Q: What does TASK give for SrMgC2O6 (R-3)?
A: The mean electron mass is 1.71 electron masses.

Q: What does DFT (LDA) give for H4 S1 Y2 (R-3m)?
A: The mean electron mass is 0.46 electron masses.

Q: What does rVV10 give for F2 Hf1 O6 P2 (P-3m1)?
A: The mean electron mass is 0.91 electron masses.

Q: What does DFT-PBEsol give for Li2 Lu3 Na1 S6 (C2/m) (remark: doubtful)?
A: The mean electron mass is 0.44 electron masses.

Task: estimate the AM05 result for KInO2 (P63/mmc).
Answer: mean electron mass 0.31 electron masses

Task: estimate the SOGGA result for RbLiPtF6 (P312) (remark: doubtful).
Answer: mean electron mass 6.68 electron masses

Task: estimate the DFT-PBEsol result for Ag1 Mg1 Rb1 Te2 (I-4m2).
Answer: mean electron mass 0.16 electron masses

Task: estimate the DFT-PBEsol result for Ba3SrGe2Te8 (Pm) (remark: doubtful: the gap is so narrow that the bands may be inverted).
Answer: mean electron mass 0.41 electron masses